When tetragonal Mn$_{2}$CrCl$_{6}$ (P4$_{2}$/mnm) is calculated with r²SCAN+U, the maximal altermagnetic spin-splitting energy is 0.36 eV, the mean altermagnetic spin-splitting energy ⟨ΔE⟩ is 0.131 eV and the E(lowest non-altermagnetic order) − E(lowest altermagnetic order) is 8.4 meV per magnetic atom.